Computed values

* hydrogen-passivated silicon (110) surface, reaction SnCl2(g) + H* → SnHCl2* (insertion in a surface bond) at a surface Si atom, 1.25 nm² supercell: r2SCAN+rVV10 ΔZPE (adsorbed reactants → transition state) -0.05 eV, ΔZPE‡ relative to the separated reactants -0.05 eV, zero-point energy correction to the adsorption energy before reaction 0.00 eV, zero-point correction to the reaction energy (from the separated reactants to the product) 0.01 eV
* alpha-cristobalite SiO2 (101) surface, single silanol coverage 4.9 /nm², reaction O-SiH2I* + NH3 → O-SiH2(NH2)* + HI (co-reactant's ligand exchange; following O-H* + SiH2I2 → O-SiH2I* + HI; the grafted Si is bonded to one O of the surface), 1.63 nm² surface cell: r2SCAN+rVV10 (remark: the saddle covers only part of the step) zero-point vibrational energy (ZPVE) correction to the barrier height, measured from the adsorbed state 0.07 eV, zero-point correction to E_TS, with the separated reactants as the zero of energy 0.17 eV
* Si(001)-(2×1):H with a single Ge atom directly beneath the reaction site, reaction H* + H* → H2(g) (recombinative desorption) at neighbouring atoms of two dimers in one row (Si-H and Si-H), 2.36 nm² surface cell: r2SCAN+rVV10 zero-point energy difference between transition state and initial state -0.10 eV, ZPE correction to the reaction energy, with separated products as the final state -0.16 eV